First-principles data

| Compound | Case | Functional | Remark | Result |
|---|---|---|---|---|
| interstitial H near the interface of fully strained Si₀.₇₅Ge₀.₂₅ on Si(001) | Si₀.₇₅Ge₀.₂₅ side of interface 1, 1.3 Å in, coordinated by 2 Si when charged +1 and by 1 Si when charged -1 | TASK | one site in one model; a metastable level in HSE06; the same calculation in HSE06 missed its lab check | transition level above valence band of Si0.75Ge0.25 (0/-1) 0.30 eV |
| threefold-coordinated Si with back bonds to one Ge, one O and one Si near the interface of HfO₂/SiO₂ on Si-strained Si₀.₇₅Ge₀.₂₅(001) | 0.6 Å into the Si₀.₇₅Ge₀.₂₅ from interface 1, its upper (001) face against SiO₂ | HSE06 | one site in one model; this method failed its lab check on Si and SiC | transition level above valence band of Si0.75Ge0.25 (+1/0) 0.27 eV |
| H interstitial near the interface of SiO₂ and Si₀.₇₅Ge₀.₂₅(001) strained to Si | in the Si₀.₇₅Ge₀.₂₅, 6.8 Å from interface 2, relaxed at charge +1 with bonds to 1 Ge + 1 Si and at charge -1 with bonds to 1 Si | TASK | one site in one model; its depth differs with its charge; the same calculation in HSE06 missed its lab check | transition level above valence band of Si0.75Ge0.25 (+1/-1) 0.35 eV |